Calculated properties

compound & symmetry & case & method & remark & result \\
\hline
RuZrMo4N6 & P3m1 & - & WC & - & density of states within about 0.4 eV of the Fermi energy 0.550 states/eV per atom \\
AsFeO3 & R3m & - & DFT (PBE) & - & ρ_calc 4.458 g/cm^3; average distance from each atom to its closest neighbor 1.862 Å; a-axis length 5.587 Å; c-axis length 7.390 Å; mean bond length between the As site and its 3 nearest neighbours 1.847 Å \\
B2NP & P-3m1 & - & DFT (r2SCAN) & - & density of states within about 0.2 eV of the Fermi energy 0.268 states/eV per atom; average vF 10.26 10⁵ m/s \\
Hf2AuCuSi4 & P-4m2 & - & PET-MAD-S 1.6 (machine-learned potential) & - & formation enthalpy -0.4 eV/atom \\
W4VN5 & I4/m & in the Nb4VN5 lattice & DFT (PBEsol) & - & average distance from each atom to its closest neighbor 2.110 Å; mean bond length between the W site and its 6 nearest neighbours 2.201 Å \\
zirconium silicon telluride & P4/nmm & - & rev-vdW-DF2 & - & formation enthalpy -0.9 eV/atom \\
cubic SZO & Pm-3m & - & DFT (PBE) & doubtful & average distance from each atom to its closest neighbor 2.260 Å; mean bond length between the Zr site and its 6 nearest neighbours 2.087 Å \\
ordered AlP0.75As0.25 & Pm & under biaxial strain of -1.5% in the (100) plane & DFT (PBEsol) & doubtful & orientationally averaged effective hole mass (harmonic average) 0.451 m_e \\
willemite-II silicon nitride & - & - & SCAN & doubtful: it includes the strain energy of another functional's geometry & relative energy vs. the P63/m polymorph 98.81 meV per atom \\
thortveitite-type Ca2As2O7 & C2/m & - & DFT (PBEsol) & without LO-TO splitting & highest Γ-point phonon frequency 907 1/cm \\
Cd7Ge & P4/mmm & on the lattice of Cd7Sn & DFT (PBE) & doubtful & density of states within about 0.2 eV of the Fermi energy 0.408 states/eV per atom \\
ThCr2Si2-type BaRu2As2 & - & - & DFT-LDA & - & density of states within about 0.2 eV of the Fermi energy 0.369 states/eV per atom \\